r2SCAN+rVV10 predicts that K<sub>2</sub>NaScBr<sub>6</sub> in P2<sub>1</sub>/c, #14 has an electron mass (at 12° from the normal to the ab plane) of 10 m_e, an electron mass (along b) of 11 m_e and an electron mass (at 12° from a) of 20 m_e.